Calculations on an O atom (bonded to 3 In and 1 Zn; 3.58 Å from the defect) at an O vacancy (charge 0; the missing O was bonded to 3 In; nearest metals In at 2.0 Å, In at 2.1 Å, In at 2.3 Å, In at 2.9 Å and Zn at 3.2 Å) in a-InGaZnO (In:Ga:Zn = 10:1:1) with HSE06 on r2SCAN geometries (remark: such values missed their lab check; a learned potential made the glass; it may ionize in a larger cell) yield a NQCC C_Q for ¹⁷O of 3.46 MHz.
With LAK on r2SCAN geometries, we obtain for an O atom (bonded to 3 In and 2 Zn; to 2 In and 2 Zn without the defect; 3.06 Å from the defect) at an O vacancy (charge 0; the missing O was bonded to 2 In and 3 Zn; nearest metals Zn at 2.0 Å, In at 2.0 Å, Zn at 2.1 Å, In at 2.2 Å and Zn at 2.5 Å) in non-crystalline In-Zn oxide of metal composition In:Zn = 1:2 (remark: such values missed their lab check; a learned potential made the glass; it may ionize in a larger cell) a NQCC C_Q for ¹⁷O of 2.09 MHz.
Calculations on an O atom (bonded to 1 In, 1 Ga and 1 Zn; 3.02 Å from the defect) at interstitial H (charge -1; as H on metal; nearest metals In at 1.8 Å, Zn at 2.0 Å, In at 2.8 Å, Ga at 2.9 Å and Zn at 3.2 Å) in a-InGaZnO (In:Ga:Zn = 1:3:2) with r2SCAN meta-GGA (remark: such values missed their lab check; a learned potential made the glass; usually not the lowest form at this charge) yield a NQCC C_Q for ¹⁷O of 5.29 MHz and an asymmetry ηQ of the quadrupole coupling tensor of 0.09.
With HSE06 on r2SCAN geometries, we obtain for an O atom (bonded to 3 Ga and 1 Zn; 2.77 Å from the defect) at an O vacancy holding one H (charge -1; as H on metal; the missing O was bonded to 1 In and 2 Ga; nearest metals Ga at 1.5 Å, In at 1.6 Å, Ga at 2.3 Å, Ga at 3.3 Å and Zn at 3.6 Å) in a-InGaZnO (In:Ga:Zn = 1:4:1) (remark: such values missed their lab check; a learned potential made the glass; metals trap two of the electrons, and in HSE06 such forms are almost never as stable as charge +1) a NQCC C_Q for ¹⁷O of -3.46 MHz.
With HSE06 on r2SCAN geometries, we obtain for an O atom (bonded to 4 In; 3.55 Å from the defect) at interstitial H (charge -1; as a hydroxyl; nearest metals In at 2.5 Å, In at 2.8 Å, In at 2.8 Å, In at 3.1 Å and In at 3.4 Å) in non-crystalline In-Zn oxide of metal composition In:Zn = 2:1 (remark: such values missed their lab check; a learned potential made the glass; metals trap two of the electrons, and in HSE06 such forms are almost never as stable as charge +1; includes a lasting rearrangement of the glass) a NQCC C_Q for ¹⁷O of -2.03 MHz.
With LAK on r2SCAN geometries, we obtain for an O atom (bonded to 1 In, 1 Ga and 1 Zn; 3.76 Å from the defect) at interstitial H (charge -1; as a hydroxyl; nearest metals Ga at 2.4 Å, Zn at 2.5 Å, In at 2.6 Å, Zn at 2.7 Å and Ga at 3.1 Å) in a-InGaZnO (In:Ga:Zn = 2:1:1) (remark: such values missed their lab check; a learned potential made the glass; metals trap two of the electrons, and in HSE06 such forms are almost never as stable as charge +1; includes a lasting rearrangement of the glass) a NQCC C_Q for ¹⁷O of 4.31 MHz.
With r2SCAN meta-GGA, we obtain for an O atom (bonded to 1 In, 1 Ga and 2 Zn; 3.13 Å from the defect) at an O vacancy (charge +2; the missing O was bonded to 3 In and 1 Zn; nearest metals In at 2.2 Å, In at 2.4 Å, In at 2.8 Å, In at 3.3 Å and Zn at 3.5 Å) in InGaZnO₄ (amorphous, low density, 5.53 g/cm³) (remark: such values missed their lab check; a learned potential made the glass; includes a lasting rearrangement of the glass) a NQCC C_Q for ¹⁷O of 4.25 MHz and an asymmetry ηQ of the quadrupole coupling tensor of 0.36.
With LAK on r2SCAN geometries, we obtain for an O atom (bonded to 2 In and 2 Ga; 3.29 Å from the defect) at interstitial H (charge -1; as H on metal; nearest metals In at 1.8 Å, In at 2.1 Å, Zn at 2.2 Å, Zn at 2.8 Å and Ga at 3.0 Å) in amorphous In-Ga-Zn oxide (In:Ga:Zn = 4:1:1) (remark: such values missed their lab check; a learned potential made the glass; the structure isn't a minimum in HSE06; usually not the lowest form at this charge) a NQCC C_Q for ¹⁷O of -2.53 MHz.
With r2SCAN meta-GGA, we obtain for an O atom (bonded to 1 Ga and 2 Zn at 1.79 to 1.93 Å) in amorphous Ga-Zn oxide (Ga:Zn = 1:5) (defect-free, quenched sample 2) (remark: such values missed their lab check; a learned potential made the glass) a NQCC C_Q for ¹⁷O of -3.60 MHz and an asymmetry ηQ of the quadrupole coupling tensor of 0.64.
With r2SCAN meta-GGA, we obtain for an O atom (bonded to 2 In and 2 Zn; 3.89 Å from the defect) at interstitial H (charge +1; as a hydroxyl; nearest metals Zn at 2.3 Å, Zn at 2.4 Å, Zn at 2.5 Å, Zn at 2.6 Å and Zn at 2.7 Å) in amorphous In-Zn oxide (In:Zn = 1:3) (remark: such values missed their lab check; a learned potential made the glass) a NQCC C_Q for ¹⁷O of 2.47 MHz and an asymmetry ηQ of the quadrupole coupling tensor of 0.67.
With LAK on r2SCAN geometries, we obtain for an O atom (bonded to 2 Ga at 1.77 to 1.80 Å) in amorphous Ga₂O₃ (a-Ga₂O₃) (defect-free, quenched sample 1) (remark: such values missed their lab check; a learned potential made the glass) a NQCC C_Q for ¹⁷O of -6.94 MHz.
Calculations on an O atom (bonded to 4 Zn; 2.92 Å from the defect) at an O vacancy holding one H (charge -1; as H on metal; the missing O was bonded to 4 Zn; nearest metals Zn at 1.8 Å, Zn at 1.9 Å, Zn at 2.2 Å, Zn at 2.8 Å and Zn at 3.4 Å) in non-crystalline In-Zn oxide of metal composition In:Zn = 1:5 with r2SCAN meta-GGA (remark: such values missed their lab check; a learned potential made the glass; it may ionize in a larger cell; metals trap two of the electrons, and in HSE06 such forms are almost never as stable as charge +1) yield a NQCC C_Q for ¹⁷O of -2.47 MHz and an asymmetry ηQ of the quadrupole coupling tensor of 0.58.
With HSE06 on r2SCAN geometries, we obtain for an O atom (bonded to 1 In and 2 Ga at 1.82 to 2.20 Å) in amorphous In-Ga-Zn oxide (In:Ga:Zn = 2:2:1) (defect-free, quenched sample 1) (remark: such values missed their lab check; a learned potential made the glass) a NQCC C_Q for ¹⁷O of 5.75 MHz.
With HSE06 on r2SCAN geometries, we obtain for an O atom (bonded to 1 In, 2 Ga and 1 Zn; 2.86 Å from the defect) at an O vacancy (charge +2; the missing O was bonded to 2 Ga and 1 Zn; nearest metals Zn at 2.2 Å, Ga at 2.3 Å, Ga at 2.6 Å, Zn at 3.3 Å and Zn at 3.5 Å) in a-InGaZnO (In:Ga:Zn = 1:2:1) (remark: such values missed their lab check; a learned potential made the glass) a NQCC C_Q for ¹⁷O of -2.37 MHz.
With HSE06 on r2SCAN geometries, we obtain for an O atom (bonded to 3 Ga at 1.81 to 1.93 Å) in amorphous Ga-Zn oxide (Ga:Zn = 5:1) (defect-free, quenched sample 1) (remark: such values missed their lab check; a learned potential made the glass) a NQCC C_Q for ¹⁷O of 6.02 MHz.
Calculations on an O atom (bonded to 1 Ga and 3 Zn; 3.40 Å from the defect) at an O vacancy holding one H (charge -1; as H on metal; the missing O was bonded to 3 In; nearest metals In at 1.4 Å, In at 2.1 Å, In at 2.3 Å, Zn at 2.9 Å and Zn at 3.3 Å) in a-InGaZnO (In:Ga:Zn = 4:2:3) with HSE06 on r2SCAN geometries (remark: such values missed their lab check; a learned potential made the glass; it may ionize in a larger cell; metals trap two of the electrons, and in HSE06 such forms are almost never as stable as charge +1) yield a NQCC C_Q for ¹⁷O of -3.95 MHz.
With r2SCAN meta-GGA, we obtain for an O atom (bonded to 3 In and 1 Zn; 3.15 Å from the defect) at an O vacancy (charge +2; the missing O was bonded to 4 In; nearest metals In at 2.3 Å, In at 2.3 Å, In at 2.3 Å, In at 2.5 Å and In at 3.3 Å) in non-crystalline In-Zn oxide of metal composition In:Zn = 1:1 (remark: such values missed their lab check; a learned potential made the glass; the structure isn't a minimum in HSE06; includes a lasting rearrangement of the glass) a NQCC C_Q for ¹⁷O of -1.44 MHz and an asymmetry ηQ of the quadrupole coupling tensor of 0.68.
With r2SCAN meta-GGA, we obtain for an O atom (bonded to 1 Ga and 2 Zn; 2.44 Å from the defect) at interstitial H (charge +1; as a hydroxyl; nearest metals Zn at 2.4 Å, Zn at 2.4 Å, Zn at 2.5 Å, Ga at 2.6 Å and Ga at 2.7 Å) in non-crystalline Ga-Zn oxide of metal composition Ga:Zn = 1:1 (remark: such values missed their lab check; a learned potential made the glass; includes a lasting rearrangement of the glass; the sign means little, as η is near 1) a NQCC C_Q for ¹⁷O of 5.10 MHz and an asymmetry ηQ of the quadrupole coupling tensor of 0.95.
Calculations on an O atom (bonded to 1 Ga and 2 Zn; 3.36 Å from the defect) at interstitial H (charge -1; as a hydroxyl; nearest metals Zn at 2.6 Å, Zn at 2.6 Å, Zn at 2.6 Å, Zn at 2.7 Å and Zn at 2.7 Å) in non-crystalline Ga-Zn oxide of metal composition Ga:Zn = 2:1 with r2SCAN meta-GGA (remark: such values missed their lab check; a learned potential made the glass; metals trap two of the electrons, and in HSE06 such forms are almost never as stable as charge +1; includes a lasting rearrangement of the glass) yield a NQCC C_Q for ¹⁷O of 4.79 MHz and an asymmetry ηQ of the quadrupole coupling tensor of 0.54.
With HSE06 on r2SCAN geometries, we obtain for an O atom (bonded to 4 In at 2.15 to 2.39 Å) in a-InGaZnO (In:Ga:Zn = 5:1:3) (defect-free, quenched sample 4) (remark: such values missed their lab check; a learned potential made the glass; the sign means little, as η is near 1) a NQCC C_Q for ¹⁷O of -2.80 MHz.
With HSE06 on r2SCAN geometries, we obtain for an O atom (bonded to 3 In and 1 Ga; 3.86 Å from the defect) (the higher in coupling of 2 such) at interstitial H (charge -1; as a hydroxyl; nearest metals Ga at 2.3 Å, In at 2.6 Å, Ga at 2.7 Å, In at 3.0 Å and Ga at 3.5 Å) in non-crystalline In-Ga oxide of metal composition In:Ga = 2:1 (remark: such values missed their lab check; a learned potential made the glass; it may ionize in a larger cell; metals trap two of the electrons, and in HSE06 such forms are almost never as stable as charge +1; includes a lasting rearrangement of the glass) a NQCC C_Q for ¹⁷O of 3.07 MHz.
Calculations on an O atom (bonded to 2 In and 2 Ga at 1.85 to 2.34 Å) in non-crystalline In-Ga oxide of metal composition In:Ga = 1:1 (defect-free, quenched sample 2) with LAK on r2SCAN geometries (remark: such values missed their lab check; a learned potential made the glass) yield a NQCC C_Q for ¹⁷O of 3.87 MHz.
Calculations on an O atom (bonded to 1 Ga and 3 Zn; 3.41 Å from the defect) at an O vacancy (charge 0; the missing O was bonded to 1 Ga and 3 Zn; nearest metals Zn at 1.4 Å, Zn at 1.6 Å, Zn at 2.0 Å, Ga at 2.5 Å and Zn at 2.9 Å) in amorphous In-Ga-Zn oxide (In:Ga:Zn = 1:3:6) with LAK on r2SCAN geometries (remark: such values missed their lab check; a learned potential made the glass) yield a NQCC C_Q for ¹⁷O of -2.08 MHz.
Calculations on an O atom (bonded to 2 In and 2 Zn at 1.94 to 2.22 Å) in a-InGaZnO (In:Ga:Zn = 2:1:2) (defect-free, quenched sample 2) with r2SCAN meta-GGA (remark: such values missed their lab check; a learned potential made the glass) yield a NQCC C_Q for ¹⁷O of -3.61 MHz and an asymmetry ηQ of the quadrupole coupling tensor of 0.45.
With LAK on r2SCAN geometries, we obtain for an O atom (bonded to 2 Ga and 2 Zn at 1.87 to 2.03 Å) in a-InGaZnO (In:Ga:Zn = 1:1:2) (defect-free, quenched sample 1) (remark: such values missed their lab check; a learned potential made the glass) a NQCC C_Q for ¹⁷O of 3.15 MHz.
With r2SCAN meta-GGA, we obtain for an O atom (bonded to 4 In; 2.55 Å from the defect) at an O vacancy (charge +2; the missing O was bonded to 2 In and 1 Ga; nearest metals In at 2.2 Å, In at 2.5 Å, Ga at 3.0 Å, Ga at 3.1 Å and In at 3.3 Å) in amorphous In-Ga-Zn oxide (In:Ga:Zn = 3:1:2) (remark: such values missed their lab check; a learned potential made the glass; includes a lasting rearrangement of the glass) a NQCC C_Q for ¹⁷O of -3.40 MHz and an asymmetry ηQ of the quadrupole coupling tensor of 0.48.